Computed values

amorphous SiO2 with a methylated surface, used as a model of SiOCH, having 2.8 Si-CH3 and 1.4 OH per square nanometer, reaction O-[C3H9Si]* + Ta(NMe2)5 → O-Ta(NMe2)4* + [C3H9Si]NMe2 (Ta(NMe2)5 = pentakis(dimethylamido)tantalum) at a full inhibitor layer of (dimethylamino)trimethylsilane (bound by SiMe3(NMe2) + H* → SiC3H9* + C2H7N; 0.7 per nm²), in-plane cell area 1.45 nm² by HSE06-D3(BJ)//r2SCAN+rVV10 (remark: not checked against measurements; one patch of a glass that a learned potential made; the separated products may be too high; the slab may have a lower form) -> overall energy change of reaction from isolated reactants to isolated products -0.52 eV
the reaction AlCpCl2* → AlCl2* + (Cp)* on Al-terminated RuAl(100) by optB88-vdW//rev-vdW-DF2 (remark: this method puts whole depositions too far uphill) -> reaction energy relative to isolated adsorbed species, without coadsorbate interactions 0.46 eV